HSE06 predicts that NbLiN$_{2}$ (#62) has a theoretical smallest direct band-gap energy E$_{g}$,dir of 2.11 eV.

HSE06 gives TiTmSbO$_{6}$ (#149) (remark: 4f levels left out) a theoretical smallest direct band-gap energy E$_{g}$,dir of 4.77 eV.

PBE predicts that Rb$_{4}$GeSe$_{4}$ (#137) has a theoretical smallest direct band-gap energy E$_{g}$,dir of 1.72 eV.

PBE predicts that LiBaAs (P63/mmc) has a theoretical smallest direct band-gap energy E$_{g}$,dir of 0.94 eV.

PBE gives TiBaTeO$_{6}$ (#163) (non-spin-polarized) a theoretical smallest direct band-gap energy E$_{g}$,dir of 2.42 eV.

HSE06 gives TiIn$_{2}$Br$_{6}$ (#225) a theoretical smallest direct band-gap energy E$_{g}$,dir of 2.32 eV.

HSE06 predicts that RhAlLi$_{2}$S$_{4}$ (#15) has a theoretical smallest direct band-gap energy E$_{g}$,dir of 2.70 eV.

HSE06 predicts that Tl3AsSe3 (R3m) has a theoretical smallest direct band-gap energy E$_{g}$,dir of 1.02 eV and a theoretical band gap with SOC of 0.92 eV. In the lab, it shows a band gap of 1.3 eV.